Computed values

crystal	space group	system	theory	result
O3SiZn (001) surface	No. 62	9.6 Å thick film	r2SCAN meta-GGA	valence band maximum below the vacuum level 7.09 eV
rock salt SnTe	Fm-3m	rhenium dopant on a tin site, sublattice concentration 1/16	DFT-LDA	highest spin magnetic moment among all atomic sites 0.542 μB
NaCl-type MgTe	-	-	r2SCAN meta-GGA	strong-absorption onset (α = 10 μm⁻¹) 2.980 eV; optical reflectivity at a wavelength of 589 nm 26.15 %; n at 589 nm 3.093; extinction coefficient κ (λ = 589 nm) 0.000; n at 193 nm 1.614; extinction coefficient κ (λ = 193 nm) 2.840
Hf3NbAl2C2	P3m1	(11-20) surface, 4.8 Å film	HSE06 hybrid DFT	N(E) within ~0.2 eV of EF 0.501 states/eV per atom
EuIrSn2 (010) surface	No. 63	5.5 Å thick film	CHGNet 0.3.0 (machine-learned potential)	surface energy 0.32 J m⁻²
Ba2MgBi2	Ibam	-	DFT (PBEsol)	elastic-constant Debye temperature TD 149.3 K
Y2TeS	R3m	-	r2SCAN meta-GGA	formation enthalpy -1.96 eV atom⁻¹
CuLaZr (001) surface	No. 63	12.3 Å thick film	HSE06 hybrid DFT	computed electronic band gap 0.00 eV